{"compound": "Sn2Ni3PtSi2", "space_group": "Pm", "method": "PBE", "Sn-site bond length averaged over the 8 nearest neighbours [Å]": 2.782}
{"compound": "barium hexafluorostannate", "space_group": "P2/m", "method": "r2SCAN", "Sn-site bond length averaged over the 8 nearest neighbours [Å]": 2.165}
{"compound": "PtCo3Sn2Si2", "space_group": "Pm", "method": "r2SCAN", "Sn-site bond length averaged over the 8 nearest neighbours [Å]": 2.665}
{"compound": "Pd2CoNiSn2Si2", "space_group": "Pm", "method": "PBEsol", "Sn-site bond length averaged over the 8 nearest neighbours [Å]": 2.712}